Within MACE-MPA-0 (machine-learned potential), hexagonal AlZnDy (P-62m, no. 189) is found to have a formation energy from the elements of -0.45 eV/atom.

Within MS0, a free-standing 2D crystal of monoclinic Sb6STe8 (Cm, no. 8) (1L) (remark: doubtful: it includes the strain energy of another functional's geometry) is found to have a formation energy from the elements of -0.09 eV/atom.

USbTe (P4/nmm) was studied in DFT-HSE06 (remark: doubtful: it includes the strain energy of another functional's geometry), where its formation energy from the elements equals -1.11 eV/atom.

tetragonal AlCuLaSi2 (I-4m2, no. 119) was studied in WC (remark: doubtful: it includes the strain energy of another functional's geometry), where its formation energy from the elements equals -0.51 eV/atom.

tetragonal Al4PbBaS8 (P422, no. 89) was studied in DFT-HSE06, where its formation energy from the elements equals -1.34 eV/atom.

Within rev-vdW-DF2, triclinic ordered ReSe0.5Te1.5 (P-1, no. 2) (remark: doubtful: it includes the strain energy of another functional's geometry) is found to have a formation energy from the elements of -0.05 eV/atom.

Within DFT-HSE06, trigonal Cu3O (P-31m, no. 162) is found to have a formation energy from the elements of -0.19 eV/atom.

A free-standing 2D crystal of rhombohedral CaS2C2O6F6 (R-3, no. 148) (1L) was studied in rVV10, where its formation energy from the elements equals -1.75 eV/atom.

MgHgS2 (Cm) was studied in MACE-MPA-0 (machine-learned potential), where its formation energy from the elements equals -0.77 eV/atom.

orthorhombic ordered GaP0.4Sb0.6 (Imm2, no. 44) was studied in PET-OMAD-S (machine-learned potential), where its formation energy from the elements equals -0.20 eV/atom.

Within DFT-r2SCAN, ScTiCo2 (Fm-3m) (remark: doubtful: it includes the strain energy of another functional's geometry) is found to have a formation energy from the elements of -0.35 eV/atom.

Within PET-OMat-S (machine-learned potential), monoclinic Ag2Sb2Se5S (Cm, no. 8) is found to have a formation energy from the elements of -0.13 eV/atom.

Within DFT-r2SCAN, powellite (calcium molybdenum oxide) is found to have a formation energy from the elements of -2.79 eV/atom. In the lab, it shows a formation enthalpy of -369.5 kcal/mol (298 K).

FrK2As (Fm-3m) was studied in DFT-HSE06 (remark: doubtful: it includes the strain energy of another functional's geometry), where its formation energy from the elements equals -0.27 eV/atom.

Rb4AlInGa4 (Imm2) was studied in DFT-r2SCAN, where its formation energy from the elements equals -0.19 eV/atom.

monoclinic SnTiS3Se (Cm, no. 8) was studied in DFT-r2SCAN (remark: doubtful: it includes the strain energy of another functional's geometry), where its formation energy from the elements equals -0.91 eV/atom.

tetragonal ordered Ta0.5Nb0.5W (P4/mmm, no. 123) was studied in DFT-PBEsol, where its formation energy from the elements equals -0.07 eV/atom.

Within r²SCAN-L, monoclinic CaSrBa2Se4 (P2/m, no. 10) (remark: doubtful: it includes the strain energy of another functional's geometry) is found to have a formation energy from the elements of -2.24 eV/atom.

monoclinic Al3Ag3Co2 (Cm, no. 8) was studied in DFT-r2SCAN (remark: doubtful), where its formation energy from the elements equals -0.03 eV/atom.

Within DFT-r2SCAN, tetragonal GaPd2LaGe (P4/nmm, no. 129) is found to have a formation energy from the elements of -0.90 eV/atom.

tetragonal In5NiCo4 (P4/mmm, no. 123) was studied in DFT (LDA) (remark: doubtful: it includes the strain energy of another functional's geometry), where its formation energy from the elements equals 0.08 eV/atom.

Within DFT-PBEsol, tetragonal RhMnTiHf (P4mm, no. 99) is found to have a formation energy from the elements of -0.59 eV/atom.

cubic Sn4Co3Fe (Im-3m, no. 229) was studied in SevenNet-0 (machine-learned potential), where its formation energy from the elements equals 0.18 eV/atom.

Within SevenNet-l3i5 (machine-learned potential), monoclinic La6As3BiSb2 (C2/m, no. 12) is found to have a formation energy from the elements of -1.35 eV/atom.

Within DFT-HSE06, monoclinic AlIn4P2As3 (Cm, no. 8) is found to have a formation energy from the elements of -0.40 eV/atom.

Within DFT-r2SCAN, cubic Zn6GeO8 (Fm-3m, no. 225) is found to have a formation energy from the elements of -1.60 eV/atom.

Within MACE-MPA-0 (machine-learned potential), Mn2CoIrNi5 (Cm) is found to have a formation energy from the elements of -0.06 eV/atom.

orthorhombic Ni4Sc3Ge2Si2 (Immm, no. 71) was studied in DFT-r2SCAN, where its formation energy from the elements equals -0.86 eV/atom.

Co4Ni (Immm) was studied in SevenNet-0 (machine-learned potential), where its formation energy from the elements equals 0.01 eV/atom.

Within r²SCAN+SOC, monoclinic PdIrSr4 (C2/c, no. 15) (remark: doubtful: it includes the strain energy of another functional's geometry) is found to have a formation energy from the elements of -0.27 eV/atom.

Within DFT-PBEsol, orthorhombic Al2Zn2FeMn3 (Fmmm, no. 69) is found to have a formation energy from the elements of -0.09 eV/atom.

Within DFT-PBEsol, Sr3ZnIn (Cmcm) is found to have a formation energy from the elements of -0.26 eV/atom.